First-principles data

LiAlAs2 (space group Pca2_1)
functional: r2SCANh
E_f: -0.46 eV per atom

LiTa3O8 (space group C2/c)
functional: DFT-HSE06
κ_L along the highest-κ_L direction (BTE, HSE06, 300 K): 3.41 W m⁻¹ K⁻¹